First-principles data

Q: What does HSE06 ΔSCF on r2SCAN geometries give for a P monovacancy complexed with Mg replacing In in ZB indium phosphide (charge 0, atom: In with 3 P at 2.60 to 2.66 Å and 1 In at 3.23 Å, 2.1 Å from the defect) (remark: such values missed their lab check, which had only other elements; one k-point can split like atoms by about 0.3 eV)?
A: The In 3d core-level shift relative to the perfect crystal is 0.01 eV.

Q: What does r2SCAN+rVV10 give for a vacuum-separated HfO2 (101) slab containing 6 cation planes and constructed from the tetragonal structure (space group P42/nmc) (indexed on a 3.6 × 3.6 × 5.2 Å cell, with 2 H2O taken up on each face, doped with 2 N for O and 1 O vacancy per 45 Å² cell, dopants in the outermost cation layer at the face with the lower vacuum level before doping) (remark: not checked against measurements; the doped film is only metastable; sensitive to the arrangement of H; the k-mesh can miss a band edge)?
A: The IP (face with the higher vacuum level prior to doping) is 5.63 eV, the ionisation potential at the surface with the lower vacuum level before doping is 5.21 eV, the electron affinity at the face with the higher pre-doping vacuum level is 2.11 eV, the electron affinity of the surface that had the lower vacuum level before doping is 1.68 eV and the calculated band gap (counting any surface states) is 3.52 eV.

Q: What does harmonic transition-state theory on r2SCAN+rVV10//rev-vdW-DF2 give for MoBr4* → MoBr3* + Br* on Mo(110) precovered with 10.7 Si/nm² (simulation cell of 1.12 nm² in the surface plane) (remark: the same calculation in rev-vdW-DF2 missed its lab check on clean surfaces' barriers; no saddle was found on the path; may be too fast, as any rise to the separated fragments isn't counted)?
A: The log10(k_1/s⁻¹), forward step, T = 200 °C is 13.0, the log10(k_1/s⁻¹), forward step, T = 300 °C is 13.1, the log10(k_1/s⁻¹), forward step, T = 400 °C is 13.1 and the reactive sticking coefficient at 300 °C (log10) is 0.0.

Q: What does PW6B95-D3(BJ)//ωB97X-D3(BJ) give for the product-side complex of the gas-phase protolysis Hf(N(CH3)2)4 + HI = Hf(N(CH3)2)3I + HN(CH3)2 (total electron spin 0) (remark: not checked against measurements)?
A: The relative enthalpy at 298 K (vs. separated reactants) is -178.1 kJ mol⁻¹.

Q: What does r2SCAN+rVV10 give for EtOH adsorbed on TiN(111), with a full layer of F in the places of the next N (molecularly adsorbed at 1.08 per nm²) (remark: not checked against measurements; an idealized termination)?
A: The energy of adsorption, negative when adsorption is favorable is -0.29 eV.

Task: estimate the r2SCAN result for an In atom (bonded to 5 O at 2.05 to 2.11 Å) in non-crystalline In–Ga–Zn oxide with [In]:[Ga]:[Zn] = 2:3:1 (no defects, quench #6) (remark: such values missed their lab check, which had only other elements; a learned potential made the glass).
Answer: ¹¹⁵In nuclear quadrupole coupling constant (C_Q) 201 MHz and electric-field-gradient (EFG) asymmetry η 0.46

Task: estimate the PBEsol result for randomly distributed substitutional Hf on Al sites in nickel monoaluminide in Pm-3m (c = 2.8/100 per lattice site, or 6% relative to Al sites only).
Answer: typical spacing from one hafnium atom to the closest other hafnium atom 4.51 Å, typical interatomic distance from hafnium to the closest aluminum atom 2.89 Å, typical interatomic distance from hafnium to the closest nickel atom 2.54 Å, typical spacing from one aluminum atom to the closest other aluminum atom 2.84 Å, typical interatomic distance from aluminum to the closest nickel atom 2.47 Å and typical spacing from one nickel atom to the closest other nickel atom 2.82 Å

Task: estimate the rev-vdW-DF2 result for an ordered monolayer of the carboxylic acid C7H6O2 (R-COOH → RCOO* + H*, R = phenyl, H* on a surface anion) on bare (001) surface of the monoclinic polymorph of ZrO2 (3.73 × 10¹⁴ molecules/cm², 1 per cell) (remark: this kind of calculation missed its lab check; such tilts were far too large; includes a rearrangement of the surface).
Answer: chain tilt angle from the surface normal 32 °

Task: estimate the HSE06 on r2SCAN geometries result for a Ga atom (neighbours O at 1.87, 1.88, 1.91 and 1.98 Å; H at 1.80 Å; nearest metal In at 3.05 Å; 1.8 Å from the defect) at interstitial H (charge -1; as H on metal; nearest metals Ga at 1.8 Å, In at 2.1 Å, In at 2.4 Å, In at 3.3 Å and Ga at 3.5 Å) in amorphous InGaO_x (In/Ga = 1/2) (remark: such values missed their lab check; a learned potential made the glass; usually not the lowest form at this charge; includes a lasting rearrangement of the glass).
Answer: ⁷¹Ga quadrupolar coupling constant C_Q -16.4 MHz and electric-field-gradient (EFG) asymmetry η 0.67

Task: estimate the PBEsol result for cobalt in P63/mmc (isotropic in-plane tensile strain, (10-10) orientation, out-of-plane lattice spacing optimized).
Answer: min. phonon freq. (6% biaxial strain, small-supercell q-points, excl. Γ acoustic modes, imaginary if < 0) 1.90 THz

Q: What does r2SCAN give for an O atom (bonded to 3 In; 3.13 Å from the defect) at an O vacancy (charge +2; the missing O was bonded to 2 In and 2 Zn; nearest metals Zn at 2.2 Å, Zn at 2.7 Å, In at 2.8 Å, In at 3.0 Å and Zn at 3.1 Å) in amorphous InZnO_x (In/Zn = 1/2) (remark: such values missed their lab check; a learned potential made the glass)?
A: The ¹⁷O quadrupole coupling constant (C_Q) is 4.60 MHz and the electric-field-gradient (EFG) asymmetry η is 0.62.

Q: What does RPBE on r2SCAN geometries give for Sn replacing C in hafnium carbide in Fm-3m (chemical potentials bounded by the elemental phases or spontaneous vacancy formation, competing compounds not considered) (remark: not checked against measurements)?
A: The solution energy of Sn under Hf-rich conditions, relative to bulk Sn is 5.53 eV and the solution energy of Sn under C-rich conditions, relative to bulk Sn is 6.65 eV.

Task: estimate the r2SCAN+rVV10 result for a top Zr atom (originally bonded to 6 F) carrying 1 N2H4 on β-ZrF4(100) (1.54 nm² cell) (remark: a state may be metastable).
Answer: Bader charge of the Zr atom 2.83 e, summed ligand Bader charge 0.23 e, Δz of the Zr atom (positive outward) 0.05 Å, length of the shortest bond between Zr and a surface atom 2.08 Å and remaining surface coordination of the Zr atom, ligands excluded 5

Q: What does r2SCAN+rVV10 give for the reaction O-SnCl3* + NH3 → O-SnCl2(NH2)* + HCl (co-reactant's ligand exchange; following O-H* + SnCl4 → O-SnCl3* + HCl; the grafted Sn is bonded to one O of the surface) on low-cristobalite SiO2(101) carrying 4.9 single (Q³) SiOH groups per 100 Å² (periodic cell with a 1.63 nm² cross section)?
A: The E_HOMO − E_vac of the slab before the reaction step is -8.24 eV, the vacuum-aligned lowest empty level of the slab before the surface reaction is -3.89 eV and the Δμ_⊥ per cell (TS minus unreacted surface, positive toward vacuum) is 0.29 e Å.

Q: What does r2SCAN+rVV10 give for one H2 molecule in non-crystalline WO3 (guest at the saddle point, in the migration bottleneck of one glass model, centred 3.17 Å from the nearest atom before gas insertion, tightest contact H to O 3.09 Å) (remark: a learned potential made the glass; its cells are open ones, with large voids; a lower path may be missing; the top is approximate, as no saddle converged)?
A: The total Bader charge of the molecule is 0.01 e, the bond length of the molecule is 0.744 Å, the maximum atomic displacement of the glass is 0.06 Å and the glass deformation energy E_def is 0.00 eV.

Q: What does PBEsol on HSE06 geometries give for S replacing O complexed with Fe replacing Ga in β-gallium oxide in C2/m (charge +2, spin 5/2, on the O site with 3 Ga at a mean 1.91 Å and the Ga site with 6 O at a mean 2.00 Å, about C1 symmetry, nucleus: Fe with 5 O at 1.94 to 2.10 Å and 1 S at 2.63 Å, part of the defect and with the most spin) (remark: transition-metal guests' couplings missed their lab check; the orbital term is left out, and may be large)?
A: The isotropic ⁵⁷Fe hyperfine coupling constant A_iso is -14.7 MHz and the anisotropic ⁵⁷Fe hyperfine coupling constant b (A∥ = a + 2b) is -0.29 MHz.

Task: estimate the r2SCAN result for F on O's site next to La on Zr's site in ZrSiO4 in I41/amd (charge 0, atom: Si with 3 O at 1.59 Å and 1 F at 1.65 Å, 1.7 Å from the defect).
Answer: ground-state partial charge on silicon from Bader analysis 3.19 e and shift in the QTAIM atomic charge of Si from its value in the defect-free crystal 0.00 e

Task: estimate the PBEsol on r2SCAN geometries result for interstitial Re in dititanium nitride in P42/mnm (remark: not checked against measurements; a lower, disordered structure isn't counted).
Answer: solution energy of Re relative to bulk Re 6.02 eV

Task: estimate the HSE06 result for Cr replacing La in A-type lanthanum oxide (spin-polarized, total moment 4 μB at charge state -1 and 5 μB at charge state -2, not the lowest-energy structure but a metastable one at charge state -1) (remark: one charge is never the lowest (negative U); the spin is unsure; the host also self-traps holes; such energies were too low in their lab check).
Answer: E_em for hole capture at q = -2 (vertical, if radiative) 2.81 eV

Q: What does r2SCAN give for an In atom (with a share of the trapped electrons; neighbours O at 2.16, 2.24, 2.26 and 2.27 Å; nearest metal In at 2.87 Å; 1.71 Å from the defect) at an O vacancy with one H 2.6 Å away (charge -1; as H on metal; the missing O was bonded to 3 In; the metals nearest to the vacant site are In at 1.7 Å, In at 1.8 Å, In at 2.3 Å, In at 3.1 Å and Ga at 3.4 Å) in non-crystalline In–Ga–Zn oxide with [In]:[Ga]:[Zn] = 2:1:1 (remark: not checked against measurements; a learned potential made the glass; it may ionize in a larger cell; metals trap two of the electrons, and in HSE06 such forms are almost never as stable as charge +1; without the cell's charged background, about 0.2 eV higher per unit of positive charge; with the core hole its sign may differ)?
A: The initial-state In 1s core-level shift (CLS) from the mean In binding energy in the defect-free film is 0.10 eV and the initial-state In 1s core-level binding energy shift relative to the same atom in the defect-free structure is 0.06 eV.

Q: What does transition-state theory with Eckart tunneling on r2SCAN-D4//ωB97X-D3(BJ) give for the bimolecular gas-phase exchange HfI4 + GeH4 → HfHI3 + GeH3I (remark: not checked against measurements)?
A: The log₁₀ of the second-order rate constant (cm³ molecule⁻¹ s⁻¹) in the infinite-pressure limit at 100 °C is -31.2, the log₁₀ of the second-order rate constant (cm³ molecule⁻¹ s⁻¹) in the infinite-pressure limit at 200 °C is -27.4, the log₁₀ of the second-order rate constant (cm³ molecule⁻¹ s⁻¹) in the infinite-pressure limit at 300 °C is -24.9 and the log₁₀ of the second-order rate constant (cm³ molecule⁻¹ s⁻¹) in the infinite-pressure limit at 400 °C is -23.1.

Q: What does HSE06 on r2SCAN geometries give for an O atom (neighbours Ga at 1.81 Å (which has 4 O), Zn at 1.95 Å (4 O), In at 2.06 Å (4 O); 2.77 Å from the defect) at an O vacancy with one H 3.1 Å away (charge 0; as H on metal; the missing O was bonded to 2 Ga and 1 Zn; the metals nearest to the vacant site are In at 1.9 Å, Zn at 2.2 Å, Ga at 2.7 Å, In at 3.0 Å and Ga at 3.1 Å) in non-crystalline In–Ga–Zn oxide with [In]:[Ga]:[Zn] = 1:1:2 (remark: a learned potential made the glass; it may ionize in a larger cell; this form is never the stable one in HSE06)?
A: The s-orbital spin population in the atom's PAW sphere is 0.008 electrons and the p spin population ρ_p inside the atom's PAW sphere is 0.070 electrons.

Q: What does r2SCAN+rVV10 give for a shorted capacitor of polar (Pca21) Hf0.5Zr0.5O2 (001) between Ta-ended TaN(111) electrodes (8 cation planes thick, ordered alloy, rock-salt TaN strained to fit the film, abrupt single-domain model, polarization counted from cubic fluorite, with 1/2 O removed for each outermost cation at its top interface, polarized away from the top interface, at the interface that the polarization points away from) (remark: not checked against measurements; an electrode reconstructed)?
A: The surface density of contacts between the film's Zr and the electrode's Ta is 13.9 per nm², the shortest distance from a film zirconium atom to an electrode tantalum atom is 2.95 Å and the mean contact distance d(Zr_film–Ta_electrode) is 3.41 Å.

Q: What does DD-PBE0 on HSE06 geometries give for Ni replacing Si in sinoite (disilicon dinitride oxide) (charge -2, spin 1, about C1 symmetry, nucleus: N with 2 Si at 1.64 to 1.65 Å and 1 Ni at 1.93 Å, 1.93 Å from the atom with the most spin)?
A: The isotropic hyperfine parameter A_iso of ¹⁴N is 2.27 MHz, the ¹⁴N dipolar HFCC A_dip (A∥ = A_iso + 2A_dip) is 1.07 MHz and the site spin magnetisation (Voronoi-cell integration) is 0.034 electrons.

Task: estimate the r2SCAN with HSE06 band edges result for Re replacing Al in magnesium aluminate spinel in Fd-3m (remark: spin-orbit coupling matters here, and is left out; less sure for a partly filled d or f shell; a charge may not be stable; an unsure finite-size correction; the carriers may be the host's own; the host's gap may be too narrow).
Answer: (3+/4+) level relative to the valence band maximum 0.12 eV and (3+/4+) level's depth below the conduction band minimum 7.06 eV

Task: estimate the optB88-vdW on rev-vdW-DF2 geometries result for an ordered monolayer of the phosphonic acid C11H26NO3P (R-PO(OH)2 → RPO3H* + ½ H2, R = 11-aminoundecyl) on pristine (111) facet of Rh (remark: not checked against measurements; a small difference, which magnifies errors).
Answer: ΔE_rxn per additional molecule for a coverage change from 3.22 to 4.02 nm⁻² (exothermic if negative) -3.3 eV and ΔE_rxn per additional molecule for a coverage change from 4.02 to 4.60 nm⁻² (exothermic if negative) -2.8 eV

Q: What does rev-vdW-DF2//r2SCAN+rVV10 give for the removal of one surface atom as SiS(g) on rearranged form of bare C54-TiSi2(001), after adsorbing 15.3 S per nm² (1.57 nm² cell) (remark: not checked against measurements; a rebuilt layer, which a real surface needn't reach; an upper bound)?
A: The minimum removal energy over the sites sampled, any ligands coming from the surface is 2.98 eV.

Q: What does HSE06 on r2SCAN geometries give for an In atom (bonded to 6 O; 3.95 Å from the defect) at an O vacancy (charge +2; the missing O was bonded to 3 In; nearest metals In at 2.1 Å, In at 2.2 Å, In at 2.5 Å, In at 3.4 Å and In at 3.8 Å) in amorphous In2O3 (a-In2O3) (remark: such values missed their lab check, which had only other elements; a learned potential made the glass)?
A: The ¹¹⁵In nuclear quadrupole coupling constant (C_Q) is 171 MHz.

Task: estimate the transition-state theory with Eckart tunneling on ωB97M-V//ωB97X-D3(BJ) result for the gas-phase ligand exchange InCl3 + Si(CH3)3(N(CH3)2) → In(N(CH3)2)Cl2 + SiCl(CH3)3 (remark: not checked against measurements; the pair may be trapped as a complex).
Answer: log₁₀ of the second-order rate constant (cm³ molecule⁻¹ s⁻¹) in the infinite-pressure limit at 100 °C -20.5, log₁₀ of the second-order rate constant (cm³ molecule⁻¹ s⁻¹) in the infinite-pressure limit at 200 °C -19.7, log₁₀ of the second-order rate constant (cm³ molecule⁻¹ s⁻¹) in the infinite-pressure limit at 300 °C -19.1 and log₁₀ of the second-order rate constant (cm³ molecule⁻¹ s⁻¹) in the infinite-pressure limit at 400 °C -18.7

Task: estimate the LAK ΔSCF on r2SCAN geometries result for a W atom (bonded to 1 H at 1.90 Å, 1 O at 2.30 Å and 7 W at 2.63 to 3.12 Å; bonded to the added H; in the electrode's outer plane) at interstitial H (1.3 Å outside the electrode's outer plane) in a stack of W(110)/monoclinic HfO2(010)/W(110) with an excess of 5.6 O atoms nm⁻² (remark: atoms' shifts narrowly missed their lab check; one small model of the interface).
Answer: W 4f binding energy shift with respect to the same atom without the defect 0.15 eV

Task: estimate the r2SCAN result for an In atom (bonded to 6 O; 2.42 Å from the defect) at an O vacancy with one H 4.2 Å away (charge -1; as H on metal; the missing O was bonded to 1 In and 2 Ga; the metals nearest to the vacant site are Zn at 1.7 Å, In at 1.8 Å, In at 2.3 Å, In at 2.4 Å and Ga at 3.5 Å) in amorphous In-Ga-Zn oxide (In:Ga:Zn = 4:1:1) (remark: not checked against measurements; a learned potential made the glass; metals trap two of the electrons, and in HSE06 such forms are almost never as stable as charge +1; without the cell's charged background, about 0.2 eV higher per unit of positive charge; with the core hole its sign may differ).
Answer: initial-state In 1s core-level shift (CLS) from the mean In binding energy in the defect-free film 0.63 eV and initial-state In 1s core-level binding energy shift relative to the same atom in the defect-free structure 0.04 eV

Q: What does HSE06-D3(BJ)//r2SCAN+rVV10 with a ωB97M-V cluster correction give for the etch step (*Ge)GeF3 + HF(g) → *GeH + GeF4(g) (HF breaking the last Ge-Ge back bond; once the site has reacted with 2 F2) on Ge(110) with a monolayer of F (one on each outermost Ge atom) (periodic slab with a lateral area of 1.36 nm²) (remark: not checked against measurements)?
A: The binding energy of the reactant to the surface (negative if bound) is -0.22 eV.